{"compound": "HfO2", "space_group": "No. 29", "system": "complex formed by substitutional lanthanum on the hafnium site and substitutional lanthanum on the hafnium site, ground-state structure at each charge state q", "method": "DD-r2SCAN", "remark": "the pair may not be bound; not checked against measurements", "relaxation volume for q = -2, EF at the VBM [Å³]": 29.8, "relaxation volume for q = -2, EF at the CBM [Å³]": 26.2, "rate of change of the formation energy with equibiaxial tensile strain in (001), charge -2, Fermi level at the top of the valence band [meV/%]": -560, "formation energy strain slope, uniaxial tension ∥ [100], q = -2, EF − E_VBM = 0 [meV/%]": -130}
{"compound": "monoclinic ZrO2", "space_group": "No. 14", "system": "complex formed by substitutional tantalum on the zirconium site and a hydrogen interstitial, ground-state structure at each charge state q", "method": "HSE06", "remark": "the pair may not be bound; not checked against measurements", "relaxation volume for q = +2, EF at the VBM [Å³]": -2.6, "relaxation volume for q = +2, EF at the CBM [Å³]": -3.7, "rate of change of the formation energy with equibiaxial tensile strain in (001), charge +2, Fermi level at the top of the valence band [meV/%]": 81, "formation energy strain slope, uniaxial tension ∥ [100], q = +2, EF − E_VBM = 0 [meV/%]": 77}
{"compound": "c-BN", "system": "substitutional magnesium on the boron site, ground-state structure at each charge state q", "method": "DD-r2SCAN", "remark": "not checked against measurements", "relaxation volume for q = +1, EF at the VBM [Å³]": 9.9, "relaxation volume for q = +1, EF at the CBM [Å³]": 10.5, "min. slope of formation energy vs. (001) biaxial tensile strain across orientational variants of the defect, q = +1, EF = VBM [meV/%]": -430, "maximum dE_f/dε over defect orientations for biaxial tensile strain in the (001) plane, q = +1, EF at the VBM [meV/%]": -385, "minimum ∂E_form/∂ε over orientations, uniaxial tension along [110] with lateral relaxation, charge state +1, Fermi level at Ev [meV/%]": -237, "strain coefficient of the formation energy (tension positive) for uniaxial loading along [110] with free lateral relaxation, most positive over orientations, charge +1, Fermi level at EV [meV/%]": -195}
{"compound": "α-Al2O3", "space_group": "No. 167", "system": "complex formed by substitutional yttrium on the aluminum site and a hydrogen interstitial, ground-state structure at each charge state q", "method": "HSE06", "remark": "not checked against measurements", "relaxation volume for q = +1, EF at the VBM [Å³]": 16.0, "relaxation volume for q = +1, EF at the CBM [Å³]": 24.2, "rate of change of the formation energy with equibiaxial tensile strain in (001), charge +1, Fermi level at the top of the valence band [meV/%]": -387, "minimum ∂E_form/∂ε over orientations, uniaxial tension along [100] with lateral relaxation, charge state +1, Fermi level at Ev [meV/%]": -158, "strain coefficient of the formation energy (tension positive) for uniaxial loading along [100] with free lateral relaxation, most positive over orientations, charge +1, Fermi level at EV [meV/%]": -107}
{"compound": "CoSi2", "space_group": "No. 225", "system": "additional atom of nickel, in a Co site, the original Co pushed off it", "method": "r²SCAN", "relaxation volume in a 192-site supercell [Å³]": 3.7, "separation between the defect atom and its nearest Si neighbour [Å]": 2.34, "Bader charge on the Ni point-defect atom [e]": -1.04}
{"compound": "bromellite (BeO)", "system": "complex formed by a beryllium vacancy and a beryllium vacancy, ground-state structure at each charge state q", "method": "r²SCAN", "remark": "not checked against measurements", "relaxation volume for q = -2, EF at the VBM [Å³]": 5.8, "relaxation volume for q = -2, EF at the CBM [Å³]": -10.0, "rate of change of the formation energy with equibiaxial tensile strain in (001), charge -2, Fermi level at the top of the valence band [meV/%]": -239, "minimum ∂E_form/∂ε over orientations, uniaxial tension along [100] with lateral relaxation, charge state -2, Fermi level at Ev [meV/%]": -91, "strain coefficient of the formation energy (tension positive) for uniaxial loading along [100] with free lateral relaxation, most positive over orientations, charge -2, Fermi level at EV [meV/%]": -89}
{"compound": "3C-SiC", "space_group": "No. 216", "system": "complex formed by a carbon-on-silicon antisite defect and a carbon-on-silicon antisite defect, ground-state structure at each charge state q", "method": "r²SCAN", "remark": "not checked against measurements", "relaxation volume for q = +1, EF at the VBM [Å³]": -15.4, "relaxation volume for q = +1, EF at the CBM [Å³]": -15.9, "min. slope of formation energy vs. (001) biaxial tensile strain across orientational variants of the defect, q = +1, EF = VBM [meV/%]": 254, "maximum dE_f/dε over defect orientations for biaxial tensile strain in the (001) plane, q = +1, EF at the VBM [meV/%]": 316, "minimum ∂E_form/∂ε over orientations, uniaxial tension along [110] with lateral relaxation, charge state +1, Fermi level at Ev [meV/%]": 73, "strain coefficient of the formation energy (tension positive) for uniaxial loading along [110] with free lateral relaxation, most positive over orientations, charge +1, Fermi level at EV [meV/%]": 217}
{"compound": "cubic diamond (C)", "system": "substitutional palladium atom, ground-state structure at each charge state q", "method": "DD-r2SCAN", "remark": "the spin is unsure", "relaxation volume in charge state 0 [Å³]": 12.7, "formation energy sensitivity to equibiaxial tensile strain in the (001) plane for the defect with charge 0, ∂E_form/∂ε [meV/%]": -666, "minimum ∂E_form/∂ε over orientations, uniaxial tension along [110] with lateral relaxation, charge state 0 [meV/%]": -381, "strain sensitivity of the defect formation energy under [110] uniaxial tensile stress, signed maximum over orientations (q = 0) [meV/%]": -278}
{"compound": "monoclinic Ga2O3", "system": "complex formed by substitutional fluorine on the oxygen site and substitutional iron on the gallium site, ground-state structure at each charge state q", "method": "HSE06", "remark": "not checked against measurements", "relaxation volume for q = +1, EF at the VBM [Å³]": 3.2, "relaxation volume for q = +1, EF at the CBM [Å³]": 10.6}
{"compound": "wurtzite AlN", "space_group": "P63mc", "system": "O on N's site next to Ti on Al's site, in its lowest form at each charge", "method": "r²SCAN", "remark": "not checked against measurements", "relaxation volume for q = +1, EF at the VBM [Å³]": 3.6, "relaxation volume for q = +1, EF at the CBM [Å³]": 10.3, "rate of change of the formation energy with equibiaxial tensile strain in (001), charge +1, Fermi level at the top of the valence band [meV/%]": -40, "minimum ∂E_form/∂ε over orientations, uniaxial tension along [100] with lateral relaxation, charge state +1, Fermi level at Ev [meV/%]": -19, "strain coefficient of the formation energy (tension positive) for uniaxial loading along [100] with free lateral relaxation, most positive over orientations, charge +1, Fermi level at EV [meV/%]": -5}
{"compound": "GaSb", "system": "gallium-on-antimony antisite defect, ground-state structure at each charge state q", "method": "r²SCAN", "remark": "not checked against measurements", "relaxation volume for q = -2, EF at the VBM [Å³]": -9.4, "relaxation volume for q = -2, EF at the CBM [Å³]": -54.6, "rate of change of the formation energy with equibiaxial tensile strain in (001), charge -2, Fermi level at the top of the valence band [meV/%]": 36, "formation energy strain slope, uniaxial tension ∥ [110], q = -2, EF − E_VBM = 0 [meV/%]": 18}
{"compound": "InP", "system": "nickel interstitial, lowest-energy structure on the migration pathway", "method": "HSE06", "remark": "the same calculation in r2SCAN missed its lab check", "relaxation volume in charge state 0 [Å³]": 3.4}
{"compound": "Si2N2O", "space_group": "No. 36", "system": "complex formed by a nitrogen-on-oxygen antisite defect and a nitrogen-on-oxygen antisite defect, ground-state structure at each charge state q", "method": "HSE06", "remark": "not checked against measurements", "relaxation volume for q = +2, EF at the VBM [Å³]": 8.7, "relaxation volume for q = +2, EF at the CBM [Å³]": 27.3, "rate of change of the formation energy with equibiaxial tensile strain in (001), charge +2, Fermi level at the top of the valence band [meV/%]": -144, "formation energy strain slope, uniaxial tension ∥ [100], q = +2, EF − E_VBM = 0 [meV/%]": 34}
{"compound": "θ-TaN", "space_group": "No. 187", "system": "complex formed by substitutional chromium on the tantalum site and a tantalum vacancy, lowest-energy structure on the migration pathway", "method": "r²SCAN", "remark": "a doubtful electronic state; not checked against measurements", "defect relaxation volume [Å³]": -5.8, "solute local moment [Bohr magnetons]": 2.4, "defect-induced magnetic moment change ΔM [Bohr magnetons]": 2.7}
{"compound": "cubic Y2O3", "space_group": "Ia-3", "system": "vanadium (V, which isn't a vacancy) on Y's site, in its lowest form at each charge", "method": "HSE06", "remark": "not checked against measurements", "relaxation volume for q = -1, EF at the VBM [Å³]": -4.7, "relaxation volume for q = -1, EF at the CBM [Å³]": -9.4}